Simulation summary

We ran PBEsol on InAgBr2 (R3m) (at 1 GPa) and found that its ΔV/V0 is -6.385 %.
We ran PBEsol on tetragonal Nd₂CuS₄ (#139) and found that its crystal density is 5.663 g cm⁻³, its average nearest-neighbor distance is 2.480 Å, its lattice parameter a is 4.356 Å, its c-axis length is 14.84 Å and its average Nd-site bond length (9 nearest neighbors) is 3.022 Å.